First-principles data

| Compound | Symmetry | Case | Method | Remark | Result |
|---|---|---|---|---|---|
| WSTe | - | free-standing 2D crystal | rev-vdW-DF2 | - | average in-plane Young's modulus Y2D 116.1 N/m |
| MoVSSe3 | P3m1, trigonal | - | MACE-MPA-0 (machine-learned potential) | doubtful: it includes the strain energy of another functional's geometry | enthalpy of formation -0.7 eV atom⁻¹ |